Calculated properties

Compound & Space group & Method & Spin magnetization [T] \\
\hline
VF4 & Cmmm & r²SCAN + SOC & 0.19 \\